formula, system, theory, height of P relative to the top atomic plane of the clean surface [Å], off-site displacement of P [Å], shortest d(P–Si) [Å], shortest d(P–Mo) [Å], AIM atomic charge q_P [e], Δr_max (host atoms) [Å]
one phosphorus atom incorporated on the molybdenum sublattice of Mo3Si at 1.5 Å below the silicon-terminated (110) face, P relaxes off the site, rev-vdW-DF2, -0.55, 0.98, 2.37, 2.46, -0.85, 0.20